Calculated properties

CaAg2SiSe2S2 (C2); MACE-MPA-0 (machine-learned potential); shear modulus (Hill average) 9.00 GPa; Young's modulus (Hill average) 24.77 GPa; highest zone-centre vibration of the computed cell 471.1 cm⁻¹; energy of mixing from CaAg2SiSe4 and CaAg2SiS4 in the I222 structure 8.043 meV/atom; Poisson's ratio (Hill average) 0.376; longitudinal speed of sound in a polycrystal 3.143 km/s
SrCuBiTe3 (P21/m, #11); PET-OMat-S (machine-learned potential); shear modulus (Hill average) 14.82 GPa; Young's modulus (Hill average) 38.28 GPa; Poisson's ratio (Hill average) 0.291; longitudinal speed of sound in a polycrystal 2.827 km/s; transverse speed of sound in a polycrystal 1.534 km/s; elastic Debye temperature 159.5 K
Mg2Sc3AlO8 (R-3m, #166); MACE-MPA-0 (machine-learned potential); shear modulus (Hill average) 78.43 GPa; Young's modulus (Hill average) 201.6 GPa; elastic constant C11 275.1 GPa; elastic constant C12 109.7 GPa; elastic constant C13 89.35 GPa; elastic constant C33 280.1 GPa
Tl3SbSe3 (R3m, #160); PET-OMAD-S (machine-learned potential); shear modulus (Hill average) 8.75 GPa; Young's modulus (Hill average) 23.33 GPa; elastic constant C11 36.46 GPa; elastic constant C12 13.47 GPa; elastic constant C13 19.48 GPa; elastic constant C33 31.44 GPa
GeSi3 (Fmm2); PET-OMAD-S (machine-learned potential); shear modulus (Hill average) 33.23 GPa; Young's modulus (Hill average) 87.03 GPa; Poisson's ratio (Hill average) 0.309; Vickers hardness (empirical estimate) 5.018 GPa; longitudinal speed of sound in a polycrystal 6.341 km/s; transverse speed of sound in a polycrystal 3.332 km/s
ZnCd5S4Te2 (P1, #1); Stillinger-Weber (force field); shear modulus (Hill average) 31.95 GPa; Young's modulus (Hill average) 81.11 GPa; highest zone-centre vibration of the computed cell 411.4 cm⁻¹; energy of mixing from Zn3S2Te and Cd3S2Te in the Imm2 structure 9.449 meV/atom; Poisson's ratio (Hill average) 0.269; longitudinal speed of sound in a polycrystal 4.391 km/s
Hf3PtSe8 (P-3m1, #164); rVV10; shear modulus (Hill average) 23.94 GPa; Young's modulus (Hill average) 59.37 GPa; elastic constant C11 118.3 GPa; elastic constant C12 28.25 GPa; elastic constant C13 14.58 GPa
Mg4VPAs6 (Cm, #8); PET-OMAD-S (machine-learned potential); shear modulus (Hill average) 10.81 GPa; Young's modulus (Hill average) 30.29 GPa; highest zone-centre vibration of the computed cell 380.1 cm⁻¹; energy of mixing from Mg2PAs3 and Mg2VAs3 in the Cmc21 structure -6.405 meV/atom; Poisson's ratio (Hill average) 0.401; longitudinal speed of sound in a polycrystal 4.296 km/s
rock-salt zinc oxide; PET-OMAD-S (machine-learned potential); shear modulus (Hill average) 71.32 GPa; Young's modulus (Hill average) 188.0 GPa; elastic constant C11 238.9 GPa; elastic constant C12 138.3 GPa; elastic constant C44 90.15 GPa; highest zone-centre vibration of the computed cell 456.0 cm⁻¹ [observed: ZnO (P63mc): shear modulus 44.2 GPa, Young's modulus 129 GPa (approximate, value used for microwire)]
TlSiP (R3m, #160); DFT-PBEsol; shear modulus (Hill average) 34.36 GPa; Young's modulus (Hill average) 87.34 GPa; elastic constant C11 108.4 GPa; elastic constant C12 41.41 GPa; elastic constant C13 33.33 GPa; elastic constant C33 140.6 GPa
Mg2SiTeSe3 (Cm, #8); SevenNet-0 (machine-learned potential); shear modulus (Hill average) 9.92 GPa; Young's modulus (Hill average) 26.41 GPa; highest zone-centre vibration of the computed cell 403.8 cm⁻¹; energy of mixing from Mg2SiSe4 and Mg2SiTe4 in the I-42m structure 0.304 meV/atom; Poisson's ratio (Hill average) 0.332; longitudinal speed of sound in a polycrystal 3.297 km/s
PbSn4SeTe4 (I4/mmm); DFT-PBEsol; shear modulus (Hill average) 28.53 GPa; Young's modulus (Hill average) 71.39 GPa; elastic constant C11 83.98 GPa; elastic constant C12 54.40 GPa; elastic constant C13 4.45 GPa; elastic constant C33 135.9 GPa
Ti2Ge5C7 (R3m); PET-OMat-S+D3(BJ) (machine-learned potential); shear modulus (Hill average) 90.90 GPa; Young's modulus (Hill average) 230.9 GPa; elastic constant C11 330.6 GPa; elastic constant C12 97.54 GPa; elastic constant C13 77.85 GPa; elastic constant C33 337.4 GPa
P2S (P21/m, #11); PET-OMat-S+D3(BJ) (machine-learned potential); shear modulus (Hill average) 25.11 GPa; Young's modulus (Hill average) 60.29 GPa; Poisson's ratio (Hill average) 0.200
BTaO4 (F-43m, #216); DFT-PBEsol; shear modulus (Hill average) 36.56 GPa; Young's modulus (Hill average) 100.7 GPa; elastic constant C11 171.0 GPa; elastic constant C12 120.3 GPa; elastic constant C44 46.79 GPa
strontium thiogallate (I422, #97); PET-OMat-S (machine-learned potential); shear modulus (Hill average) 20.63 GPa; Young's modulus (Hill average) 51.75 GPa; elastic constant C11 53.21 GPa; elastic constant C12 23.74 GPa; elastic constant C13 16.29 GPa; elastic constant C33 106.3 GPa